Calculated properties

At the r2SCAN level, Fe12CoGe3 in Pm-3m shows an energy of the lowest-lying plasmon of 17.07 eV.

At the r2SCAN level, Al$_5$Ir$_6$Mg in Immm shows an energy of the lowest-lying plasmon of 19.91 eV and a width of the energy range where the principal components of Re ε differ in sign of 0.00 eV.